Task: estimate the rVV10 result for InBNP (P-6m2, hexagonal).
Answer: G_VRH 24.45 GPa, VRH Young's modulus 65.01 GPa, single-crystal elastic constant C11 294.3 GPa, single-crystal elastic constant C12 161.3 GPa and single-crystal elastic constant C13 5.21 GPa

Task: estimate the PW91 result for TiSi2O6 (C222) (+3% biaxial strain in the (001) plane, other dimensions held).
Answer: strain energy per atom 19.29 meV per atom and mean in-plane stress σ∥ (positive = tensile) 6.483 GPa